DFT results

w-AlN:Lu with Lu at 33.3% of cation sites, (0001) film, -2% biaxial strain, one Al32Lu16N48 SQS; r2SCAN+rVV10 (remark: not checked against measurements); a-axis lattice parameter 3.245 angstrom; c 5.221 angstrom
second transition state in the aqueous cleavage of the Si-C bond of Si(CH3)2(OH)-CH3 (a cluster model of a low-k organosilicate) by acid hydrolysis with H3O⁺, 3 further explicit waters, etchant at 1 mol/L, dissociative path; at this point: H transfer; ωB97M-V/SMD//B3LYP-D4; bond order (Wiberg) of the Si–C linkage to the departing fragment 0.04; net atomic charge of the silicon centre from intrinsic atomic orbitals 1.71 e; partial charge on the leaving carbon from intrinsic atomic orbital analysis -0.68 e
second intermediate in the aqueous cleavage of the Hf-O bond of Hf(OH)3-OHf(OH)3 (a cluster model of HfO2) by H2O2 (keeping its O-O bond), 3 further explicit waters, etchant at 1 mol/L, a path on which the metal first binds the new group; at this point: with the bond whole and a new group other than water on the metal; ωB97M-V/SMD//B3LYP-D4; bond order (Wiberg) of the Hf–O linkage to the departing fragment 0.50; net atomic charge of the hafnium centre from intrinsic atomic orbitals 1.72 e; partial charge on the leaving oxygen from intrinsic atomic orbital analysis -0.81 e
silicon, carbon-sulfur pair (CSi–SSi), charge +1, C3v symmetry, local vibrational mode: the only one, 2-fold degenerate; HSE06 at r2SCAN's lattice; harmonic frequency calculated in the 64-atom host supercell with one k-point 736 cm-1
the gas-phase reaction ZnEt2 + H2O → ZnEt(OH) + C2H6; r2SCAN-D4//PBE0-D3(BJ) (remark: not checked against measurements; the barrier from the reactants' complex may be much higher); one-step activation enthalpy at 298 K relative to the separated reactants 57.5 kJ mol⁻¹
surface dissociation step CH3N* + * → CH3* + N* on Co/Si-terminated CoSi(100); rev-vdW-DF2 (remark: not checked against measurements); reaction energy relative to isolated adsorbed species, without coadsorbate interactions 0.36 eV
4H-SiC (P63mc), N on C's site next to interstitial N, 4H polytype, charge +1, spin 1/2, on the quasi-cubic site of C, about Cs symmetry, nucleus: Si with 4 C at 1.80 to 1.88 Å, 1.8 Å from the atom with the most spin, mean of 2 alike; DFT-HSE06 (remark: the isotropic part lacks core polarization); eigenvalue of A(²⁹Si) closest to zero 33.1 MHz; ²⁹Si A-tensor principal component of second-largest magnitude 33.7 MHz; ²⁹Si principal hyperfine coupling constant of largest magnitude 36.3 MHz
w-Al0.83Sc0.17N:Lu with Lu at 12.5% of cation sites, stress-free, single Al34Sc8Lu6N48 special quasirandom structure, collective polarization reversal through the hexagonal-BN-like intermediate; DFT-PBEsol (remark: the same calculation in r2SCAN+rVV10 missed its lab check; real films switch at far lower fields); intrinsic coercive field from the maximum slope of the switching path, forward 12.8 MV/cm; homogeneous-switching coercive field from the path's steepest slope, backward 13.8 MV/cm
a-In–Ga–Zn–O with cation ratio In:Ga:Zn = 5:1:6, metal with a share of the trapped electrons at an O vacancy holding one H (charge -1; with two electrons trapped on metals); LAK ΔSCF on r2SCAN geometries (remark: not checked against measurements; a learned potential made the glass; without the cell's charged background, about 0.2 eV higher per unit of positive charge; most sites may ionize in a larger cell; most sites are probably less stable than at charge +1); site-averaged Zn 2p CLS (5 Zn sites, site BE minus mean Zn BE in the defect-free film) -0.32 eV; ΔEB(Zn 2p) relative to the Zn average in the defect-free film (minimum of 5 Zn sites) -0.61 eV; highest Zn 2p core-level shift among 5 Zn sites, relative to the mean Zn 2p binding energy of the defect-free film -0.08 eV
decomposition of surface-bound Ru(OH) to surface-bound RuO and hydrogen adatom on Ru(0001); r2SCAN+rVV10//rev-vdW-DF2 (remark: the same calculation in rev-vdW-DF2 missed its lab check); activation barrier relative to the adsorbed reactant 1.30 eV
an isolated pair of neutral Ba and Hf atoms, lowest electronic state found, positive if the Hf end is positive; scalar-relativistic r2SCAN; μ(R = 1.5 Å) -1.12 D; μ(R = 1.6 Å) -1.18 D; μ(R = 1.8 Å) -1.66 D; μ(R = 2 Å) -5.54 D; μ(R = 2.2 Å) -5.65 D; μ(R = 2.4 Å) -5.73 D
monoclinic ZrO2 (P21/c), Ba on Zr's site, charge -2, atom: O with 2 Zr at 1.94 to 2.07 Å and 1 Ba at 2.42 Å, 2.4 Å from the defect; PBEsol ΔSCF on r2SCAN geometries (remark: such values missed their lab check; HSE06 may give another structure); O 1s core-level shift relative to the same site in the perfect crystal -0.86 eV; ΔEB(O 1s) relative to the perfect-crystal O site average -1.08 eV
gas-phase dissociative electron attachment e⁻ + GaMe2(StBu) → GaMe2 + StBu⁻; ωB97M-V//ωB97X-D3(BJ) (remark: not checked against measurements); minimum energy thermochemically required for the reaction at 0 K 1.56 eV
amorphous SiO2 surface bearing 4.1 OH groups per nm², reaction [C4H7O2]* + Ru(EtCp)2 → EtCp* + [C4H7O2]Ru(EtCp) (Ru(EtCp)2 = bis(ethylcyclopentadienyl)ruthenium) at a full inhibitor layer of butanoic acid (bound by nPrCOOH + OH* → C4H7O2* + H2O; 3.4 per nm²), 1.45 nm² slab cell, gas phase at 10 Pa; transition-state theory on rev-vdW-DF2//r2SCAN+rVV10 (remark: not checked against measurements; a higher saddle may lie on the way; from a constrained structure, not a true saddle; one patch of a glass that a learned potential made; the by-product is still bonded; the separated products may be too high; the slab has a lower form; with estimated vibrations); log10 of the net rate per site in s⁻¹ at 150 °C, for this reaction in the absence of competing ones -42.6; log10 of the net rate per site in s⁻¹ at 250 °C, for this reaction in the absence of competing ones -35.1; log10 of the net rate per site in s⁻¹ at 350 °C, for this reaction in the absence of competing ones -29.9
fluorinated bixbyite In2O3(111), with 3.4 F per nm², reaction In(Me2amd)* + 2 F* → In vacancy + InF2(Me2amd)(g) (Me2amd = N,N'-dimethylacetamidinate) at a top In atom (originally bonded to 3 O and 3 F), 1.78 nm² cell; rev-vdW-DF2//r2SCAN+rVV10 (remark: not checked against measurements; a state may be metastable); energy change on desorption of the etch product 4.65 eV
amorphous HfO2 surface bearing 6.7 OH groups per nm², reaction O-[C4H12NSi]* + HfCl4 → O-HfCl3* + [C4H12NSi]Cl at a full inhibitor layer of bis(dimethylamino)dimethylsilane (bound by SiMe2(NMe2)2 + H* → SiC4H12N* + C2H7N; 1.7 per nm²), slab cell with a surface area of 1.19 nm²; rev-vdW-DF2//r2SCAN+rVV10 (remark: not checked against measurements; an unconfirmed saddle; one patch of a glass that a learned potential made); ETS relative to the separated reactants 1.01 eV; barrier height measured from the adsorbed state 2.80 eV
gas-phase reaction Ti(CF3)Cl3 → TiCl3 + CF3; ωB97M(2)//PBE0-D3(BJ); bond dissociation enthalpy at 298 K 197.2 kJ mol⁻¹
C1 (CaF2-type) CoSi2 with Cu substituted on Si sites at the Σ11 (113)[1-10] symmetric tilt grain boundary, solute concentration at the boundary of 1 atom/0.94 nm²; RPBE (remark: not checked against measurements; the fracture surfaces are metastable); change in Griffith work of interfacial separation per solute atom (Rice-Wang, negative if embrittling), solute kept at the site where cleavage finds it 0.60 eV
polar orthorhombic (Pca21) Hf0.5Zr0.5O2 with Co on 3.12% of the cation sites and compensating vacancies on 1.56% of the O sites, stress-free, one quasi-random Zr16Hf15CoO63 cell; r2SCAN+rVV10; mass density ρ 8.064 g/cm³; ω_eff of the polar phonons 306 cm-1
C-type yttria, boron dopant on an yttrium site (BY), Wyckoff 8a site, 6-fold coordinated by O, mean neighbour distance 2.28 Å; DFT-HSE06; zero-phonon line for electron capture in charge state +1 4.65 eV; structural relaxation energy after a defect of charge +1 captures an electron 1.29 eV; avg. phonon energy (e⁻ capture at q = +1) 48 meV; lower bound to the Huang-Rhys S factor for electron capture at a centre in charge state +1 26.7; classical electron capture barrier for charge state +1 2.19 eV; PL peak position for radiative electron capture by the +1 charge state 3.36 eV
hydrogen loss from adsorbed CHCHCHCHC (CHCHCHCHC* → CCHCHCHC* + H*) on the Ni/Si-terminated NiSi(010) slab with bulk axes b < a < c; RPBE//rev-vdW-DF2 (remark: the surface itself rearranges); activation barrier relative to the adsorbed reactant 1.23 eV
TS of Si(CH3)3(OCH3) + SiH(OSiH3)3 → Si(CH3)3(Si(OSiH3)3) + CH3OH (gas phase), singlet path; second reactant: a molecular model of a hydride; surface modeled: silica; ωB97X-D3(BJ); imag. freq. (abs. value) 242 cm-1; Hirshfeld partial charge summed over the first reactant's atoms 0.20 e
α-PbO2-type TiO2 with 4 Ce for Ti in 8 formula units, one quasi-random cell, stress-free, space group P1; r2SCAN+rVV10 (remark: not checked against measurements; the α-PbO2-type cell is probably only metastable; the α-PbO2-type cell is partly reconstructed; the α-PbO2-type cell's phonons weren't tested); min(a, b, c) 5.058 angstrom; middle lattice parameter 5.247 angstrom; lattice constant along the longest crystallographic axis 5.556 angstrom; formula-unit volume 36.74 Å^3; maximum atomic displacement from ideal positions 0.64 angstrom
gaseous trimethyl(methylcyclopentadienyl)platinum (Pt(MeCp)Me3), C atom (bonded to 3 H and C), isolated molecule; r2SCAN ΔSCF on r2SCAN+rVV10 geometries (remark: its lab check passed, but lacked some of these elements); vacuum-referenced C 1s core-level binding energy calibrated against one experimental peak 290.81 eV; shift in C 1s core ionisation energy relative to carbon attached to 4 H in CH4 gas -0.03 eV; ΔBE_initial(C 1s) vs. C bonded to 4 H in CH4(g) 0.77 eV; final-state contribution to the C 1s core-level shift relative to C bonded to 4 H in gas-phase CH4 -0.80 eV